According to r²SCAN, Li<sub>i</sub>–O<sub>i</sub> in diamond cubic silicon [Fd-3m, no. 227] (lowest-energy configuration for each charge state) has a defect relaxation volume in charge state +1 at E<sub>F</sub> = E<sub>VBM</sub> of 17.7 Å3, a relaxation volume in charge state +1 with the Fermi level at the conduction band minimum of 14.9 Å3, a strain derivative of the defect formation energy, dE_f/dε, for biaxial tension in the (001) plane, q = +1, E<sub>F</sub> at the VBM of -136 meV/%, a strain sensitivity of the defect formation energy under [110] uniaxial tensile stress, signed minimum over orientations (q = +1, Fermi level at VBM) of -115 meV/% and a maximum strain derivative of the defect formation energy over orientations, uniaxial tension along [110], charge state +1, Fermi level at the VBM of -12 meV/%.
At the DD-r²SCAN level, O<sub>i</sub>–O<sub>i</sub> in cubic indium sesquioxide (lowest-energy configuration for each charge state) (remark: not checked against measurements) shows a defect relaxation volume in charge state +1 at E<sub>F</sub> = E<sub>VBM</sub> of 17.2 Å3 and a relaxation volume in charge state +1 with the Fermi level at the conduction band minimum of 22.9 Å3.
According to PBEsol, Ge<sub>In</sub>–V<sub>In</sub> in zinc-blende indium(III) phosphide [F-43m, no. 216] (most stable configuration on the diffusion path) (remark: the same calculation in r2SCAN missed its lab check) has a defect relaxation volume in charge state -2 at E<sub>F</sub> = E<sub>VBM</sub> of -38.2 Å3 and a relaxation volume in charge state -2 with the Fermi level at the conduction band minimum of -63.9 Å3.
According to HSEsol, V<sub>Al</sub> in alpha-aluminium oxide (lowest-energy configuration for each charge state) (remark: not checked against measurements) has a defect relaxation volume in charge state -1 at E<sub>F</sub> = E<sub>VBM</sub> of 4.3 Å3 and a relaxation volume in charge state -1 with the Fermi level at the conduction band minimum of -3.7 Å3.
At the HSE06 level, Ag<sub>C</sub> in cubic carbon [Fd-3m, no. 227] (lowest-energy configuration for each charge state) shows a defect relaxation volume for q = 0 of 13.7 Å3, a dE_f/dε for biaxial strain in the (001) plane, tension positive, q = 0 of -706 meV/% and a strain coefficient of the formation energy for uniaxial stress along [110], tension positive, charge state q = 0 of -349 meV/%.
According to r²SCAN, a vacancy of C in 3C-SiC [F-43m] (in its lowest form at each charge) (remark: not checked against measurements) has a defect relaxation volume in charge state +2 at E<sub>F</sub> = E<sub>VBM</sub> of -0.1 Å3, a relaxation volume in charge state +2 with the Fermi level at the conduction band minimum of -1.0 Å3, a strain derivative of the defect formation energy, dE_f/dε, for biaxial tension in the (001) plane, q = +2, E<sub>F</sub> at the VBM of 1 meV/% and a strain sensitivity of the charged-state formation energy at the VBM, q = +2, uniaxial tensile stress along [110], signed per unit tensile strain of 1 meV/%.
At the HSE06 level, N<sub>O</sub>–H<sub>i</sub> in orthorhombic hafnium dioxide [Pca2<sub>1</sub>, no. 29] (lowest-energy configuration for each charge state) (remark: not checked against measurements) shows a defect relaxation volume in charge state +2 at E<sub>F</sub> = E<sub>VBM</sub> of 6.9 Å3, a relaxation volume in charge state +2 with the Fermi level at the conduction band minimum of 9.7 Å3, a strain derivative of the defect formation energy, dE_f/dε, for biaxial tension in the (001) plane, q = +2, E<sub>F</sub> at the VBM of -105 meV/% and a strain sensitivity of the charged-state formation energy at the VBM, q = +2, uniaxial tensile stress along [100], signed per unit tensile strain of -30 meV/%.
According to r²SCAN, C interstitial migration in orthorhombic titanium monosilicide [Pnma, no. 62] (at the highest-energy saddle point for 3D diffusion, C coordinated by 2 Ti and 3 Si) (remark: rough, from a coarse k-mesh) has a relaxation volume of 9.3 Å3.